DFT results

a free-standing (111) film of 5 cation layers cut from polar orthorhombic (Pca21) ZrO2, polar axis c, with 1 × (3 O replaced by 2 N) on each face per 46 Å² cell
functional: r2SCAN on r2SCAN+rVV10 geometries
remark: not checked against measurements; includes the effect of the field from its faces' net charge; it may have no barrier to the lower form; only metastable
excess energy normalised to surface area, averaged over both sides, taking the crystal and free NH3 and H2O at 0 K as zero: 3.139 J/m^2
energy with respect to the bulk monoclinic (P21/c) phase and isolated NH3 and H2O molecules at 0 K: 946.5 meV per cation
substitution energy relative to the bare film per 3 O replaced with 2 N, with NH3 as reactant and H2O as product (negative if favourable): 5.114 eV

a free-standing (001) film of 6 cation layers cut from tetragonal (P42/nmc) HfO2, indexed on a 3.6 × 3.6 × 5.2 Å cell, with 1 H2O taken up on each face per 25 Å² cell
functional: one-shot HSE06 on r2SCAN+rVV10 orbitals and geometries
remark: not checked against measurements; the film left that phase as it relaxed, and what it became depends on the search
surface excess energy per unit area relative to the parent crystal and gaseous H2O at 0 K, averaged over both sides: 0.104 J/m^2
relative energy (references: bulk monoclinic P21/c and free H2O, 0 K): 182.9 meV per cation

a free-standing (001) film of 6 cation layers cut from polar orthorhombic (Pca21) Hf0.5Zr0.5O2, polar axis c, Hf and Zr in alternate planes, in-plane lattice relaxed, with areas as cut, bare, faces named by its polarization as cut
functional: LDA on r2SCAN+rVV10 geometries
remark: not checked against measurements; the film left that phase as it relaxed, and what it became depends on the search
surface excess energy per unit area relative to the parent crystal, averaged over both sides: 1.218 J/m^2
energy with respect to the bulk monoclinic (P21/c) phase: 378.9 meV per cation
vacuum-level shift on going from the negatively to the positively polarised face: 0.01 eV